Simulation summary

compound & symmetry & system & functional & remark & result \\
\hline
silicon & - & defect pair of the C interstitial and the H interstitial, total magnetic moment 1 μB for q = 0 and 0 μB for q = -1 & DD-r²SCAN & such values missed their lab check & E$_{abs}$ for electron photoemission to the conduction band from q = -1 (vertical) 0.30 eV; photon energy of vertical emission on hole capture at charge -1, if radiative 0.85 eV \\
alpha-quartz SiO2 & P3221 & vacancy of Si, net spin 0 μB at charge -2 and 1 μB at charge -3 & DFT-r2SCAN & a lower electronic state was found; an unsure charge correction; such energies were too low in their lab check & E$_{abs}$ for electron photoemission to the conduction band from q = -3 (vertical) 4.58 eV; photon energy of vertical emission on hole capture at charge -3, if radiative 2.02 eV \\
baddeleyite (zirconium oxide) & - & Te substituting for O, O sublattice position coordinated by 3 Zr atoms, mean separation 2.09 Å, total spin magnetization 0 μB (charge state +8), 1 μB (charge state +7) & HISS & it has rearranged away from the named sites; one charge is never the lowest (negative U); an unsure charge correction; the host also self-traps holes; such values missed their lab check & vertical photoionization energy for hole emission from charge state +8 4.92 eV \\
m-hafnium dioxide & - & Si substituting for Hf, spin magnetic moments of 0 and 1 μB in charge states 0 and -1, respectively, metastable in charge state 0 & HISS & such values missed their lab check & E$_{abs}$ for electron photoemission to the conduction band from q = -1 (vertical) 3.57 eV \\